Calculated properties

[transition-state theory on r2SCAN+rVV10] otherwise hydrogen-covered silicon (110) surface, reaction GeH3Cl(g) → GeH3* + Cl* (dissociative adsorption) at two bonded surface atoms (bare Si and bare Si), cell cross-section 1.25 nm² parallel to the surface (remark: this method missed its lab check on barriers): log k (base 10, s⁻¹) referenced to the adsorbed state, T = 800 °C = 11.9, log k (base 10, s⁻¹) referenced to the adsorbed state, T = 1000 °C = 11.9
[transition-state theory on ωB97M-V//r2SCAN+rVV10] amorphous Ta₂O₅ with 4.7 OH per 100 Å² of surface, reaction [C4H9S]* + MoO2Cl2 → Cl* + [C4H9S]MoO2Cl at a full inhibitor layer of butanethiol (bound by BuSH + OH* → C4H9S* + H2O; 3.1 per nm²), 10 Pa gas pressure, 1.27 nm² cell (remark: not checked against measurements; an unconfirmed saddle; one patch of a glass that a learned potential made; the slab has a lower form; with estimated vibrations): kB T² d ln k/dT for the reaction from the adsorbed state at 400 °C = 0.63 eV, common logarithm of the forward reaction rate coefficient (per second, from the adsorbed state) at 400 °C = 8.5, log kb (base 10, backward reaction, s⁻¹) at 400 °C = 7.6, log10 of the reaction probability per surface collision at 400 °C = -2.9
[LDA] GaN (wurtzite), In content 8.33% of cation sites, (0001)-oriented film at +3% biaxial strain, single Ga₄₄In₄N₄₈ special quasirandom structure, monodomain (remark: the same calculation in r2SCAN+rVV10 missed its lab check): substrate-clamped piezoelectric constant d33,f in the out-of-plane direction = 3.74 pm/V
[rev-vdW-DF2] the reaction CH3C(CH2)(CH3)NH2* + O* → CH3C(CH)(CH3)NH2* + OH* on Mo(110) (remark: not checked against measurements): ΔE_rxn (species adsorbed separately) = 0.48 eV